DFT results

amorphous HfO2 surface bearing 6.7 OH groups per nm², reaction O-H* + Hf(NMe2)4 → O-Hf(NMe2)3* + HNMe2 (Hf(NMe2)4 = tetrakis(dimethylamido)hafnium) at a full inhibitor layer of 1-octanethiol (bound by OctSH + OH* → C8H17S* + H2O; 4.2 per nm²), less one molecule per cell,, 1.19 nm² cell by r2SCAN+rVV10 (remark: not checked against measurements; an unconfirmed saddle; one patch of a glass that a learned potential made) -> transition-state energy (relative to the separated reactants) 1.00 eV, activation barrier (from the adsorbed state) 1.73 eV, shift of the transition-state energy by the inhibitor (inhibited less uninhibited surface, each at its best site) 3.06 eV
clean TiN(100), reaction [CH3O]* + Mo(cht)(CO)3 → [CH3O]Mo(cht)(CO)2* + CO (Mo(cht)(CO)3 = tricarbonyl(cycloheptatriene)molybdenum) at a full inhibitor layer of trimethoxy(propyl)silane (bound by Si(nPr)(OMe)3 → SiC5H13O2* + CH3O*; 1.7 per nm²), less one molecule per cell,, 1.78 nm² cell, gas at 10 Pa by transition-state theory on rev-vdW-DF2//r2SCAN+rVV10 (remark: not checked against measurements; a spectator ligand has slipped on or left its metal; the separated products may be too high; with estimated vibrations) -> Arrhenius activation energy of desorption of the gaseous product (250 °C) 0.97 eV, log10 of the rate constant of desorption of the gaseous product in s⁻¹ (250 °C) 7.5
bare W(110) surface, reaction [C4H9S]* + MoCl5 → Cl* + [C4H9S]MoCl4 at a full inhibitor layer of butanethiol (bound by BuSH → C4H9S* + ½ H2; 6.1 per nm²), less one molecule per cell,, 1.48 nm² cell, gas at 10 Pa by transition-state theory on r2SCAN+rVV10 (remark: not checked against measurements; from a constrained structure, not a true saddle; the adsorbed precursor is ionized, so this holds only at about one per cell; the reference layer relaxed to a lower form; the top may be a constrained point on the way into the layer; with estimated vibrations) -> log10 of the prefactor of the reaction from the adsorbed state in s⁻¹ (400 °C) 12.2, log10 of the rate constant of the reaction from the adsorbed state in s⁻¹ (400 °C) 4.4
amorphous SiO2 surface bearing 4.1 OH groups per nm², reaction [C8H17O3P]H* + Hf(NMe2)4 → [C8H17O3P]Hf(NMe2)3* + HNMe2 (Hf(NMe2)4 = tetrakis(dimethylamido)hafnium) at a full inhibitor layer of octylphosphonic acid (bound by OctPO3H2 + OH* → PC8H18O3* + H2O; 4.1 per nm²), less one molecule per cell,, 1.45 nm² cell by ωB97M-V//r2SCAN+rVV10 (remark: not checked against measurements; a higher saddle may lie on the way; an unconfirmed saddle; one patch of a glass that a learned potential made; the reference layer relaxed to a lower form; the slab has a lower form) -> transition-state energy (relative to the separated reactants) -0.66 eV, activation barrier (from the adsorbed state) 0.31 eV
bare Ru(0001) surface, reaction SiC4H10* + SiC4H9* + H* → Si2C4H11* + C4H9* at a full inhibitor layer of butylsilane (bound by SiH3(nBu) → SiC4H10* + H2; 6.3 per nm²), 1.57 nm² cell by r2SCAN+rVV10 (remark: this method missed its lab check on layers' densities and losses) -> activation barrier 2.56 eV